DFT results

When monoclinic K$_6$Si$_2$O$_7$ (P2$_1$/c) is calculated with r2SCAN meta-GGA, the length of lattice vector a is 6.436 angstrom, the length of lattice vector b is 8.871 angstrom, the unit-cell parameter c is 10.85 angstrom, the density is 2.631 g cm⁻³, the avg. NN distance r$_{NN}$ is 2.057 angstrom and the lattice angle β of the conventional cell is 124.9 degrees.

We ran rev-vdW-DF2 on trigonal Mo$_2$S$_2$TeSe (P3m1) (-0.5% [11$\bar{2}$0] uniaxial strain) and found that its length of lattice vector a is 3.289 angstrom, its unit-cell parameter c is 25.75 angstrom, its density is 6.389 g cm⁻³, its avg. NN distance r$_{NN}$ is 2.490 angstrom, its shortest Te–neighbor distance in the first coordination shell is 2.714 angstrom and its longest Te bond length in the first coordination shell is 2.717 angstrom.

When rhombohedral In$_2$GaAlP$_4$ (indium gallium aluminum phosphide) (R3m) (-2.4% [11$\bar{2}$0] uniaxial strain) is calculated with DFT (PBE), the length of lattice vector a is 4.050 angstrom, the unit-cell parameter c is 39.96 angstrom, the density is 4.017 g cm⁻³, the avg. NN distance r$_{NN}$ is 2.421 angstrom, the shortest In–neighbor distance in the first coordination shell is 2.513 angstrom and the longest In bond length in the first coordination shell is 2.578 angstrom.

We ran DFT (PBEsol) on a sheet of NaBiCl$_4$ (sodium bismuth chloride) and found that its length of lattice vector a is 4.051 angstrom, its length of lattice vector b is 7.181 angstrom, its avg. NN distance r$_{NN}$ is 2.712 angstrom and its thickness t measured between outermost atomic centres is 3.078 angstrom.

We ran rVV10 on Ti2Si4C5 (R-3m) and found that its length of lattice vector a is 3.065 angstrom, its unit-cell parameter c is 44.71 angstrom, its density is 3.672 g cm⁻³ and its avg. NN distance r$_{NN}$ is 1.959 angstrom.

We ran PBE+D3(BJ) on trigonal WMoS$_3$Se (P3m1) and found that its length of lattice vector a is 3.182 angstrom, its unit-cell parameter c is 24.51 angstrom, its density is 7.029 g cm⁻³ and its avg. NN distance r$_{NN}$ is 2.426 angstrom.

We ran DFT (PBEsol) on hexagonal Co$_2$OS (P$\bar{6}$m2) (external pressure of 10 GPa) and found that its length of lattice vector a is 2.987 angstrom, its unit-cell parameter c is 4.969 angstrom, its density is 7.175 g cm⁻³, its avg. NN distance r$_{NN}$ is 2.125 angstrom, its shortest S–neighbor distance in the first coordination shell is 2.124 angstrom and its longest S bond length in the first coordination shell is 2.124 angstrom.

We ran DFT (PBE) on triclinic NaNbOH$_3$ (P$\bar{1}$) and found that its length of lattice vector a is 4.869 angstrom, its length of lattice vector b is 5.147 angstrom, its unit-cell parameter c is 5.886 angstrom, its density is 3.129 g cm⁻³, its avg. NN distance r$_{NN}$ is 1.962 angstrom and its shortest Na–neighbor distance in the first coordination shell is 2.183 angstrom.

We ran DFT (PBEsol) on a sheet of HfZrSe6 and found that its length of lattice vector a is 3.707 angstrom, its length of lattice vector b is 5.338 angstrom, its avg. NN distance r$_{NN}$ is 2.550 angstrom, its thickness t measured between outermost atomic centres is 6.137 angstrom, its shortest Zr–neighbor distance in the first coordination shell is 2.724 angstrom and its longest Zr bond length in the first coordination shell is 2.842 angstrom.

When rhombohedral Pb$_3$SiS$_8$ (R$\bar{3}$m) is calculated with DFT-LDA, the length of lattice vector a is 7.592 angstrom, the unit-cell parameter c is 16.75 angstrom, the density is 5.398 g cm⁻³, the avg. NN distance r$_{NN}$ is 2.456 angstrom, the shortest Pb–neighbor distance in the first coordination shell is 2.668 angstrom and the longest Pb bond length in the first coordination shell is 2.671 angstrom.

When orthorhombic Mo2 Re1 S8 W1 (#25) (+1% uniaxial strain along [100]) is calculated with r2SCAN+D3(BJ), the length of lattice vector a is 3.196 angstrom, the length of lattice vector b is 12.27 angstrom, the unit-cell parameter c is 5.491 angstrom, the density is 6.310 g cm⁻³, the avg. NN distance r$_{NN}$ is 2.391 angstrom and the shortest Re–neighbor distance in the first coordination shell is 2.360 angstrom.

When orthorhombic CoNi$_2$B$_3$ (cobalt nickel boride) (Amm2) ((001) plane strained biaxially by +3%) is calculated with DFT (PBE), the length of lattice vector a is 9.232 angstrom, the length of lattice vector b is 3.019 angstrom, the unit-cell parameter c is 7.141 angstrom, the density is 6.966 g cm⁻³, the avg. NN distance r$_{NN}$ is 1.934 angstrom and the shortest Co–neighbor distance in the first coordination shell is 2.072 angstrom.

We ran DFT (PBE) on ErFe10Ge2 (P4/nmm) and found that its length of lattice vector a is 8.358 angstrom and its unit-cell parameter c is 4.861 angstrom.

When Sr3SiS (P3m1) (at 2 GPa) is calculated with DFT (PBEsol), the length of lattice vector a is 4.747 angstrom, the unit-cell parameter c is 7.659 angstrom, the density is 3.588 g cm⁻³, the avg. NN distance r$_{NN}$ is 3.000 angstrom, the shortest S–neighbor distance in the first coordination shell is 3.029 angstrom and the longest S bond length in the first coordination shell is 3.052 angstrom.

When monoclinic KMnV$_2$O$_7$ (potassium manganese vanadium oxide) (P2/c) is calculated with PBE+U, the length of lattice vector a is 8.192 angstrom, the length of lattice vector b is 5.067 angstrom, the unit-cell parameter c is 6.994 angstrom and the lattice angle β of the conventional cell is 101.0 degrees.

We ran DFT (PBEsol) on 2H-CuInO$_2$ ((0001) plane strained biaxially by -2%) and found that its length of lattice vector a is 3.234 angstrom, its unit-cell parameter c is 11.73 angstrom, its density is 6.577 g cm⁻³, its avg. NN distance r$_{NN}$ is 1.921 angstrom, its shortest Cu–neighbor distance in the first coordination shell is 1.840 angstrom and its longest Cu bond length in the first coordination shell is 1.840 angstrom.